DFT results

At the rev-vdW-DF2 level, ordered Ga0.5Al0.5Se [P-6m2] (under biaxial strain of -3% in the (0001) plane) shows a mean electron effective mass of 0.56 electron masses.
According to DFT-LDA, C6Al2Cl10N2S4 [P-1] (+1% strain applied along the [001] axis) (remark: doubtful) has a mean electron effective mass of 2.26 electron masses.
According to GGA-PBEsol, pyrite-type GeN2 [Pa-3] (+0.5% biaxial strain in the (001) plane) has a mean electron effective mass of 0.50 electron masses.
According to GGA-PBEsol, Ca3SeTe2 [P-3m1] has a mean electron effective mass of 0.35 electron masses.
According to r²SCAN, Cd3HgZn3S7 [R3m] has a mean electron effective mass of 0.16 electron masses.
At the r²SCAN level, Ni2Se3 [Cmcm] shows a mean electron effective mass of 0.49 electron masses.
According to WC, SrYCuS2Se [Cmcm] has a mean electron effective mass of 0.73 electron masses.
According to GGA-PBEsol, Mg2PN3 [Cmc2_1] (under biaxial strain of -1.2% in the (100) plane) has a mean electron effective mass of 0.40 electron masses.
According to mTASK, Pb3CdSSe3 [Imm2] (+1% strain applied along the [100] axis) has a mean electron effective mass of 0.36 electron masses.
According to r²SCAN, LiAg2SbSe4 [I-4] has a mean electron effective mass of 0.14 electron masses.
At the WC level, La2AlLuO6 [Pm] shows a mean electron effective mass of 0.55 electron masses.
At the GLLB-SC level, wurtz-stannite MgCu2SiS4 shows a mean electron effective mass of 0.26 electron masses.
At the GAM level, Pb2BiInS5 [Cmc2_1] shows a mean electron effective mass of 0.32 electron masses.
At the HSE level, LiSr2AuO4 [P4/mmm] shows a mean electron effective mass of 0.94 electron masses.
According to GLLB-SC, AlGaS2Se [Cmc2_1] (under biaxial strain of -0.8% in the (010) plane) has a mean electron effective mass of 0.43 electron masses.
According to DFT-LDA, AsN2F5 [Immm] has a mean electron effective mass of 1.76 electron masses.
According to GGA-PBEsol, KBa2BiO5 [Immm] has a mean electron effective mass of 0.72 electron masses.
At the r²SCAN+D3(BJ) level, C2H3N5O2 [P2_12_12_1] (remark: doubtful) shows a mean electron effective mass of 7.73 electron masses.
At the WC level, InGaS3 [P6_1] (-4.5% strain applied along the [0001] axis) shows a mean electron effective mass of 0.23 electron masses.
At the r²SCAN level, Na6PO5Br [F-43m] shows a mean electron effective mass of 0.44 electron masses.
According to MVS, ZnHgV2O7 [C2] (C2 order with 33% unlike pairs) (remark: doubtful) has a mean electron effective mass of 1.76 electron masses.
At the rSCAN level, BeMg3S2Se2 [R3m] shows a mean electron effective mass of 0.27 electron masses.
At the HSEsol level, ScAl3S4F4 [P3m1] (cell parameters taken from Al3GaS4F4) shows a mean electron effective mass of 0.82 electron masses.
At the DFT-LDA level, CS2 [P42/mnm] (at 1 GPa) shows a mean electron effective mass of 0.73 electron masses.